First-principles data

Within DFT-r2SCAN, rhombohedral Ga2Mg3O6 (R3m, no. 160) (-2.4% biaxial strain in the (0001) plane, other dimensions held) is found to have an energy relative to the unstrained cell of 16.66 meV/atom and a mean in-plane stress, positive in tension of -10.68 GPa.
orthorhombic GaSc2N3 (Immm, no. 71) was studied in B3LYP, where its calculated band gap equals 2.38 eV.
cubic SrBa2SeO6 (Fm-3m, no. 225) was studied in DFT-PBEsol (remark: without LO-TO splitting), where its highest zone-center phonon equals 721 cm-1.
tetragonal InMo3 (P4/mmm, no. 123) was studied in optB88-vdW, where its lowest optical phonon at the zone centre (negative if imaginary) equals 110.4 cm⁻¹.